First-principles data

Calculations on interstitial H near the interface of SiO2 on the polar faces of Al0.25Ga0.75N (0.0 Å into the amorphous SiO2 from interface 2, the N face, (000-1), of Al0.25Ga0.75N against SiO2, bonded to 1 O at charge +1, bonded to 1 N at charge -1) with r2SCAN meta-GGA (remark: one site in one model; the H stays a proton, with its electrons on the stack's own atoms; its depth differs with its charge; the same calculation in HSE06 missed its lab check) yield an effective correlation energy U_eff at charge state 0 of -0.03 eV. With r2SCAN meta-GGA, we obtain for Zn-on-Si substitutional defect near the amorphous SiO2/amorphous InGaZnO4 heterointerface (at a depth of 5.7 Å in amorphous SiO2 from interface 2, 4-fold coordinated by O) (remark: one site in one model; includes a wider rearrangement of the stack; involves a charge at which the stack's own anions bond to each other; the same calculation in HSE06 missed its lab check) an effective correlation energy U_eff at charge state -1 of 0.44 eV. Calculations on Ga_As near the Al2O3/As-terminated GaAs(001) interface (6.5 Å into the GaAs from interface 2, the lower As-terminated (001) face of GaAs against Al2O3, at a site bonded to 4 Ga) with r2SCAN meta-GGA (remark: one site in one model; not converged with the cell's size; the same calculation in HSE06 missed its lab check) yield an effective correlation energy U_eff at charge state 0 of 0.81 eV and an effective correlation energy U_eff at charge state -1 of 0.36 eV. Calculations on interstitial H near the interface of Si3N4 on Si(001) (0.4 Å into the amorphous Si3N4 from interface 1, bonded to 1 N at charge +1, bonded to 1 Si at charge -1) with HISS (remark: one site in one model; its rebonding leaves an atom further out short of a bond; its depth differs with its charge; the same calculation in HSE06 missed its lab check) yield an effective correlation energy U_eff at charge state 0 of -1.26 eV.